BaPd₂SnSb(010) in P2₁/m, no. 11 (7.0 Å film) was studied in r²SCAN, where its work function equals 3.56 eV.
LaNiGe₂(001) in Cmcm, no. 63 (4.2 Å film) was studied in SG4, where its work function equals 3.65 eV.
The (11-20) surface of TiTa2Ru4Al in R-3m (10.9 Å film) was studied in HSE06, where its work function equals 4.70 eV.
Within HSE06, Mg₃Au₂Ag₂(0001) in R-3m, no. 166 (20.1 Å film) (remark: doubtful) is found to have a work function of 3.79 eV.
Within HSE06, the (110) surface of Hf4CN3 in P4/mmm (9.1 Å film) is found to have a work function of 2.10 eV.
The (110) surface of Ir4Rh5 in I4/mmm (11.4 Å film) was studied in LDA, where its work function equals 5.53 eV.
TaCrN(10-10) in P31m, no. 157 (17.5 Å film) was studied in r2SCAN+rVV10 (remark: doubtful: a missing or small moment may come from starting with too little spin, or none), where its work function equals 4.20 eV.
Within r²SCAN, a 2D form of TaW₂S₃Se₃ in Cm, no. 8 (2 layers) (remark: doubtful) is found to have a work function of 5.34 eV.